First-principles data

Formula; Space group; System; Theory; Remark; Result
Hf2ZrC3; Immm, No. 71; -; LDA; -; mean atomic volume 12.2 A^3/atom
Ru6Ga5Al; Pmmm, No. 47; neutral Al_Ga (site 1 of 3), 24-atom cell, chemical potentials of the pure elements; PET-OMAD-S (machine-learned potential); -; ΔEf -0.66 eV
Si4GeSn3; R3m; -; RPBE; -; electronic density of states near the Fermi level (within about 0.4 eV) 0.134 states/eV per atom
H2MnO2; C2/m, No. 12; neutral Va_O, periodic cell with 30 atoms; LDA; -; "net spin magnetic moment per cell 0.000 Bohr magnetons; maximum atom-resolved spin moment 4.796 Bohr magnetons"
SnGeSbGaTe5; P3m1, No. 156; -; rVV10; -; formation energy referenced to the P3m1 phases of Ge2SbGaTe5 and Sn2SbGaTe5 2.745 meV atom⁻¹
NbOBrI; C2, No. 5; two-dimensional structure, number of layers: 1; HSE06@PBE; -; VBM depth below vacuum 5.83 eV
TaS2 (tantalum disulfide); R-3m, No. 166; two-dimensional structure, number of layers: 1; WC; doubtful: it includes the strain energy of another functional's geometry; cleavage energy 0.15 J m⁻²
Mo2Re; Fmmm; (100) surface, 6.2 Å film; LDA; doubtful: it includes the strain energy of another functional's geometry; surface energy γ 3.37 J m⁻²
WRuO4; Cmmm, No. 65; (010) slab, 6.8 Å thick film; PW91; -; theoretical band gap 0.00 eV
W2CrMoO12; P4, No. 75; -; LDA; -; mean atomic volume 12.3 A^3/atom
Fe5Co4Ni; P4/mmm, No. 123; (110) slab, 7.9 Å thick film; WC; -; net spin moment 2.16 Bohr magnetons per atom
Na3In2CoO6; C2/m; (010) surface, 4.7 Å film; LDA; -; EA 3.57 eV
KLiZnS2; I-4m2; (100) surface, 5.9 Å film; PBEsol+D3(BJ); doubtful: it includes the strain energy of another functional's geometry; surface energy γ 0.97 J m⁻²
HfTi4N5; I4/m, No. 87; neutral Va_Ti, 30-atom cell, chemical potentials of the pure elements; PBE; -; ΔEf 2.61 eV
D019 WIr3; -; (0001) slab, 4.4 Å thick film; PBEsol; -; surface energy γ 2.88 J m⁻²
CdHgSeTe; R3m, No. 160; (11-20) slab, 8.9 Å thick film; PBEsol; -; VBM depth below vacuum 5.27 eV
AuLiGa; F-43m, No. 216; -; PBE+D3(BJ); -; theoretical band gap 0.00 eV
V2Si3C5; P3m1; -; PBE; -; "unit-cell edge length a 3.117 Å; c-axis lattice parameter 12.99 Å"
Ag5Pb2O6; P-31m, No. 162; neutral Pb_Ag (6-fold site), 26-atom cell, chemical potentials of the pure elements; PBE; -; ΔEf 0.03 eV
monoclinic aluminum niobate; C2/m, No. 12; -; HSE06@PBE; -; theoretical band gap 5.57 eV
InSbTe3; -; neutral Te vacancy (next to 3 In and 3 Sb) in a sheet, 20-atom cell; r²SCAN; doubtful; workfunction 4.42 eV
NaLi2Sc3N3Cl3; Cm, No. 8; -; PBEsol; -; "avg. distance from Na to its 6 NNs 2.598 Å; avg. distance from Li to its 6 NNs 2.521 Å"
Mn2B (dimanganese boride); I4/mcm, No. 140; (101) slab, 6.4 Å thick film; BLYP; doubtful; workfunction 3.91 eV
TiRuIr2O8; Pmmm; neutral Ru-on-Ir antisite (site 2 of 2), 24-atom cell, from the pure elements; PBE; -; ΔEf -0.74 eV